Simulation summary

formula & system & functional & remark & result \\
\hline
β-phase Si$_3$N$_4$ (10$\bar{1}$0) surface functionalized with NH$_2$ at 4.5 groups/nm² and NH at 4.5 groups/nm² & etch step (*N)3Si(NH2) + HF(g) + H2O(g) → (*N)3SiF + H2O(g) + NH3(g) (HF replacing NH2, with H2O as the proton's relay), 1.32 nm² cell & r2SCAN+rVV10 & - & change in supercell dipole along the outward surface normal, from the pre-reaction surface to the post-reaction surface free of gaseous products -0.09 e Å \\
Ge(110), with one H on each top Ge atom & etch step (*Ge)(*GeH)2GeH + H2O(g) + H2O(g) → (*GeH)2GeH(OH) + *GeH + H2O(g) (H2O breaking the Ge-Ge back bond, with a second H2O as the proton's relay), 1.36 nm² cell & r2SCAN+rVV10 & - & change in supercell dipole along the outward surface normal, from the pre-reaction surface to the post-reaction surface free of gaseous products 0.12 e Å \\
Si(111), with one H on each top Si atom & reaction Si-H* + GaMe3 → Si-GaMe2* + CH4 (ligand exchange on a hydrogen-ended surface), 1.15 nm² cell & r2SCAN+rVV10 & - & change in outward dipole moment per cell from the initial surface to the transition state 0.20 e Å; net Hirshfeld charge on the reacting Si centre at the saddle point 0.01 e; net Hirshfeld charge on the reacting H centre at the saddle point -0.01 e; net Hirshfeld charge on the reacting Ga centre at the saddle point 0.35 e; net Hirshfeld charge on the reacting C centre at the saddle point -0.18 e; Δμ$_⊥$ per cell after the step vs. the surface before it (positive outward, any gas product removed) 0.16 e Å \\
bare GaAs(110) & etch step HF(g) → F (on 1 Ga) + H (on 1 As) (HF splitting its H-F bond, starting over Ga and As), 1.35 nm² cell & r2SCAN+rVV10 & - & change in outward dipole moment per cell from the initial surface to the transition state -0.06 e Å; shift in the cell's outward dipole moment in the adsorbed-product state, referenced to the surface before the step -0.16 e Å \\
Si$_{0.5}$Ge$_{0.5}$(100)-(2×1):H (one H per dimer atom) & etch step (*Ge)2(*GeH)Si(OH) + H2O(g) + H2O(g) → (*Ge)(*GeH)Si(OH)2 + *GeH + H2O(g) (H2O breaking the Si-Ge back bond, with a second H2O as the proton's relay), at the Si that starts bonded to O at 1.66, Ge at 2.39, Ge at 2.39 and Ge at 2.46 Å, whose 2.39 Å bond breaks, 1.22 nm² cell & r2SCAN+rVV10 & one random arrangement of the alloy & change in outward dipole moment per cell from the initial surface to the transition state 0.24 e Å; TS Hirshfeld charge (reacting Ge atom) -0.07 e; TS Hirshfeld charge (reacting Si atom) 0.29 e; change in supercell dipole along the outward surface normal, from the pre-reaction surface to the post-reaction surface free of gaseous products -0.01 e Å \\
amorphous SiO2 with 1.4 free OH per nm² & etch step (*O)SiF3 + HF(g) → *OH + SiF4(g) (HF breaking the last Si-O back bond, with a neighbouring group of the surface as the proton's relay; once the site has reacted with 2 HF), at the Si that starts bonded to F at 1.56, F at 1.57, F at 1.58 and O at 1.59 Å, whose 1.59 Å bond breaks, 1.45 nm² cell & r2SCAN+rVV10 & one patch of a glass that a learned potential made; one site of one small amorphous model; the surface is metastable, as it has a lower form & change in supercell dipole along the outward surface normal, from the pre-reaction surface to the post-reaction surface free of gaseous products 0.57 e Å \\
(10$\bar{1}$0) face of GaN with no preadsorbed species & etch step CH2F2(g) → CH2F (on 1 N) + F (on 1 Ga) (CH2F2 breaking its C-F bond), 0.99 nm² cell & r2SCAN+rVV10 & - & shift in the cell's outward dipole moment in the adsorbed-product state, referenced to the surface before the step -0.33 e Å \\
bare anatase TiO$_2$(101) slab & etch step SOCl2(g) → Cl (on 1 Ti) + SOCl (on 1 O and 1 Ti) (SOCl2 breaking its S-Cl bond), 1.16 nm² cell & r2SCAN+rVV10 & - & shift in the cell's outward dipole moment in the adsorbed-product state, referenced to the surface before the step -0.29 e Å \\